Calculated properties

formula & space group & system & functional & remark & result & experimental value \\
\hline
HgTl$_{2}$PbBr$_{4}$ & C2/m, monoclinic & -2.25% equibiaxial strain in (010) & r2SCAN meta-GGA & - & lattice constant a 13.55 Å; lattice constant b 4.641 Å; lattice constant c 9.247 Å; density 6.974 g/cm³; mean distance to the nearest neighbour 3.120 Å; shortest distance from Tl to its first shell of neighbours 3.210 Å & - \\
GaAl$_{2}$PAs$_{2}$ & I$\bar{4}$m2, tetragonal & - & r2SCAN meta-GGA & - & lattice constant a 3.968 Å; lattice constant c 16.77 Å; density 3.830 g/cm³; mean distance to the nearest neighbour 2.418 Å; shortest distance from P to its first shell of neighbours 2.392 Å; longest distance from P to its first shell of neighbours 2.392 Å & - \\
GdGa$_{3}$O$_{6}$ & R3, rhombohedral & [0001] axis strained uniaxially by -2.4% & GGA-PBEsol & - & lattice constant a 5.241 Å; lattice constant c 13.35 Å; density 7.254 g/cm³; mean distance to the nearest neighbour 1.968 Å; shortest distance from O to its first shell of neighbours 1.921 Å; longest distance from O to its first shell of neighbours 2.191 Å & - \\
Pb$_{3}$Sn$_{3}$SeS$_{5}$ & Cm, monoclinic & +1.5% equibiaxial strain in (100) & HSE06 hybrid DFT & - & lattice constant a 6.990 Å; lattice constant b 12.42 Å; lattice constant c 8.105 Å; density 6.008 g/cm³; mean distance to the nearest neighbour 2.744 Å; shortest distance from Pb to its first shell of neighbours 2.763 Å & - \\
Pb$_{5}$S$_{3}$Se$_{2}$ & Immm, orthorhombic & - & GGA-PBEsol & - & lattice constant a 4.226 Å; lattice constant b 5.991 Å; lattice constant c 21.16 Å; density 7.999 g/cm³; mean distance to the nearest neighbour 2.962 Å & - \\
RhB & I4/mmm, tetragonal & - & r2SCAN meta-GGA & - & lattice constant a 3.992 Å; lattice constant c 5.961 Å; density 7.950 g/cm³; mean distance to the nearest neighbour 1.904 Å; mean distance from Rh to its 4 nearest neighbours 2.094 Å & - \\
Ti$_{2}$TaNbC$_{4}$ & P4mm, tetragonal & - & r2SCAN meta-GGA & - & lattice constant a 3.119 Å; lattice constant c 8.807 Å; density 8.092 g/cm³; mean distance to the nearest neighbour 2.148 Å & - \\
Zn$_{2}$PBr & P$\bar{4}$m2, tetragonal & - & GGA-PBEsol & - & lattice constant a 4.038 Å; lattice constant c 5.582 Å; density 4.409 g/cm³; mean distance to the nearest neighbour 2.375 Å & - \\
SrAg5 & F-43m & - & r2SCAN meta-GGA & - & lattice constant a 7.941 Å; density 8.317 g/cm³; mean distance to the nearest neighbour 2.958 Å; shortest distance from Sr to its first shell of neighbours 3.294 Å; longest distance from Sr to its first shell of neighbours 3.438 Å & SrAg5 (hexagonal, P6/mmm): density = 8.16 g/cm³ \\
Co$_{3}$Ge & Pm$\bar{3}$m, cubic & - & r2SCAN meta-GGA & - & lattice constant a 3.592 Å; density 8.940 g/cm³; mean distance to the nearest neighbour 2.540 Å & - \\
BaVF6 & R-3m & - & r2SCAN meta-GGA & - & lattice constant a 7.401 Å; lattice constant c 7.108 Å; density 4.466 g/cm³; mean distance to the nearest neighbour 1.961 Å & - \\
BeCu$_{2}$SnSeS$_{3}$ & P1, triclinic & - & HSE06 hybrid DFT & - & lattice constant a 5.396 Å; lattice constant b 5.424 Å; lattice constant c 6.500 Å; density 4.619 g/cm³; mean distance to the nearest neighbour 2.224 Å; shortest distance from S to its first shell of neighbours 2.115 Å & - \\
Co$_{2}$InGe$_{2}$ & C2/m, monoclinic & - & r2SCAN meta-GGA & - & lattice constant a 7.497 Å; lattice constant b 4.329 Å; lattice constant c 4.641 Å; density 8.335 g/cm³; mean distance to the nearest neighbour 2.369 Å; mean distance from In to its 6 nearest neighbours 2.593 Å & - \\
NaGeSb & P6$_{3}$mc, hexagonal & - & r2SCAN meta-GGA & - & lattice constant a 4.048 Å; lattice constant c 11.78 Å; density 4.319 g/cm³; mean distance to the nearest neighbour 2.853 Å; shortest distance from Ge to its first shell of neighbours 2.702 Å; longest distance from Ge to its first shell of neighbours 2.702 Å & - \\
Cd$_{4}$HgSTe$_{4}$ & R3m, rhombohedral & - & r2SCAN meta-GGA & - & lattice constant a 4.547 Å; lattice constant c 55.64 Å; density 5.964 g/cm³; mean distance to the nearest neighbour 2.750 Å & - \\
Zr$_{2}$TiTe$_{6}$ & C2/m, monoclinic & - & r2SCAN+rVV10 & - & lattice constant a 15.06 Å; lattice constant b 3.917 Å; lattice constant c 9.537 Å; density 6.175 g/cm³; mean distance to the nearest neighbour 2.837 Å; β of the conventional cell 107.8 ° & - \\
MgSc$_{2}$GeO$_{6}$ & P$\bar{3}$m1, trigonal & +0.8% equibiaxial strain in (0001) & r2SCAN meta-GGA & - & lattice constant a 3.236 Å; lattice constant c 13.15 Å; density 3.940 g/cm³; mean distance to the nearest neighbour 1.975 Å; shortest distance from O to its first shell of neighbours 1.887 Å; longest distance from O to its first shell of neighbours 2.040 Å & - \\
YNi$_{4}$In & F$\bar{4}$3m, cubic & - & GGA-PBEsol & - & lattice constant a 6.949 Å; density 8.681 g/cm³; mean distance to the nearest neighbour 2.585 Å & a = 7.034 Å (MgCu4Sn type) \\
Mg$_{2}$CuGa$_{3}$ & Pmm2, orthorhombic & - & r2SCAN meta-GGA & doubtful: the k-mesh, or the interpolation on it, may be too coarse & lattice constant a 3.164 Å; lattice constant b 4.312 Å; lattice constant c 7.466 Å & - \\
zinc-blende SiGe & F-43m & at 3 GPa & r2SCAN meta-GGA & - & lattice constant a 5.483 Å; density 4.058 g/cm³; mean distance to the nearest neighbour 2.374 Å; shortest distance from Ge to its first shell of neighbours 2.374 Å; longest distance from Ge to its first shell of neighbours 2.374 Å; change in volume -3.232 % & - \\
In$_{4}$P$_{3}$As & P3m1, trigonal & [0001] axis strained uniaxially by +2.4% & HSE06 hybrid DFT & - & lattice constant a 4.181 Å; lattice constant c 14.12 Å; density 4.870 g/cm³; mean distance to the nearest neighbour 2.579 Å; shortest distance from P to its first shell of neighbours 2.571 Å; longest distance from P to its first shell of neighbours 2.597 Å & - \\
BaZnO$_{2}$ & Cmcm, orthorhombic & - & r2SCAN meta-GGA & - & lattice constant a 3.478 Å; lattice constant b 11.98 Å; lattice constant c 5.945 Å; density 6.291 g/cm³; mean distance to the nearest neighbour 2.172 Å & - \\
MgGa2SnN4 & Pmm2 & - & r2SCAN meta-GGA & - & lattice constant a 3.294 Å; lattice constant b 6.601 Å; lattice constant c 4.667 Å; density 5.539 g/cm³; mean distance to the nearest neighbour 1.973 Å & - \\
InGa2As3 & C2221 & - & r2SCAN meta-GGA & - & lattice constant a 5.826 Å; lattice constant b 17.40 Å; lattice constant c 5.811 Å; density 5.402 g/cm³; mean distance to the nearest neighbour 2.488 Å & - \\
InAlSe$_{3}$ & C2/m, monoclinic & - & r2SCAN+D3(BJ) & - & lattice constant a 13.26 Å; lattice constant b 3.853 Å; lattice constant c 10.43 Å; density 4.737 g/cm³; mean distance to the nearest neighbour 2.445 Å; β of the conventional cell 94.64 ° & - \\
Pd$_{8}$Te & I4/mmm, tetragonal & [001] axis strained uniaxially by +2% & r2SCAN meta-GGA & - & lattice constant a 8.249 Å; lattice constant c 4.133 Å; density 11.56 g/cm³; mean distance to the nearest neighbour 2.736 Å; shortest distance from Pd to its first shell of neighbours 2.734 Å; longest distance from Pd to its first shell of neighbours 2.853 Å & - \\
C40 CrSi$_{2}$ & P6$_{2}$22, hexagonal & - & r2SCAN meta-GGA & - & lattice constant a 4.365 Å; lattice constant c 6.314 Å; density 5.171 g/cm³; mean distance to the nearest neighbour 2.452 Å; shortest distance from Cr to its first shell of neighbours 2.454 Å; longest distance from Cr to its first shell of neighbours 2.524 Å & a = 4.428, c = 6.369 Å (hexagonal CrSi2 type, 300 K), density = 4910 kg/m³ (C40) \\
Sr$_{6}$Bi$_{3}$IBr$_{2}$ & C2/m, monoclinic & - & HSE06 hybrid DFT & - & lattice constant a 8.463 Å; lattice constant b 14.65 Å; lattice constant c 8.145 Å; density 5.047 g/cm³; mean distance to the nearest neighbour 3.332 Å; β of the conventional cell 110.3 ° & - \\
YRu$_{2}$Zn$_{2}$C & P4/mmm, tetragonal & - & r2SCAN meta-GGA & - & lattice constant a 4.071 Å; lattice constant c 5.413 Å; density 8.028 g/cm³; mean distance to the nearest neighbour 2.256 Å & - \\
CaN2Cl2 & C2/m & +2.4% biaxial strain in the (001) plane & HSE06+D3 & - & lattice constant a 7.277 Å; lattice constant b 4.200 Å; density 1.698 g/cm³; mean distance to the nearest neighbour 2.104 Å; strain normal to the (001) plane -1.967 % & - \\
Si$_{5}$CGe$_{4}$ & R3m, rhombohedral & [0001] axis strained uniaxially by -1% & r2SCAN meta-GGA & - & lattice constant a 3.782 Å; lattice constant c 45.91 Å; density 3.880 g/cm³; mean distance to the nearest neighbour 2.242 Å; shortest distance from Ge to its first shell of neighbours 2.338 Å; longest distance from Ge to its first shell of neighbours 2.376 Å & - \\
Cd$_{4}$STe$_{3}$ & Cm, monoclinic & - & r2SCAN meta-GGA & - & lattice constant a 14.98 Å; lattice constant b 4.520 Å; lattice constant c 7.815 Å; density 5.516 g/cm³; mean distance to the nearest neighbour 2.691 Å; β of the conventional cell 100.3 ° & - \\